Calculated properties

With r2SCAN meta-GGA, we obtain for MgSnO3 (R3c) a formation energy of -2.32 eV/atom. With r2SCAN meta-GGA, we obtain for monoclinic Zr-Ta-Ga compound ZrTaGa4 (C2/m, No. 12) a formation energy of -0.40 eV/atom. With r2SCAN+rVV10, we obtain for triclinic CsSe4S5 (P-1, No. 2) a formation energy of -0.23 eV/atom. Calculations on tetragonal MgCs2Br2Cl2 (I4/mmm, No. 139) with r2SCAN+rVV10 yield a formation energy of -2.11 eV/atom. Calculations on monoclinic AlGaZn2As2S2 (Pm, No. 6) with r2SCAN meta-GGA yield a formation energy of -0.74 eV/atom. Calculations on Ba2ZnO2Cl2 (Cmce) with r2SCAN meta-GGA yield a formation energy of -2.56 eV/atom. Calculations on rhombohedral ReHg8Mg7Se8S8 (R3m, No. 160) with r2SCAN+rVV10 yield a formation energy of -0.69 eV/atom. Calculations on cubic rubidium potassium tantalum oxide RbKTa2O6 (Fm-3m, No. 225) with r2SCAN meta-GGA yield a formation energy of -2.88 eV/atom. Calculations on orthorhombic Co-Ni compound CoNi9 (Cmc2_1, No. 36) with r2SCAN meta-GGA yield a formation energy of 0.03 eV/atom. With HSE06+D3, we obtain for rhombohedral Mg5SeS4 (R-3m, No. 166) a formation energy of -1.66 eV/atom. With r2SCAN meta-GGA, we obtain for orthorhombic hafnium silicide Hf18Si19 (Pmmn, No. 59) a formation energy of -0.83 eV/atom. Calculations on Cr5S8 (C2/m) with r2SCAN meta-GGA yield a formation energy of -0.96 eV/atom. With r2SCAN+rVV10, we obtain for YIn2Te4 (R-3m) a formation energy of -0.79 eV/atom. With r2SCAN meta-GGA, we obtain for hexagonal lithium tantalum oxide LiTaO2 (P6_3/mmc, No. 194) a formation energy of -2.59 eV/atom. With r2SCAN+D4, we obtain for vulcanite CuTe (Pmmn, No. 59) a formation energy of -0.06 eV/atom. In experiments on it, the formation enthalpy is -6 kcal/mol (298 K). With HSE06+D3, we obtain for monoclinic GeAsS3F (C2/m, No. 12) a formation energy of -0.68 eV/atom.